With r2SCAN+rVV10, we obtain for ZnVF6 (#149) a formation energy of -2.9 eV/atom.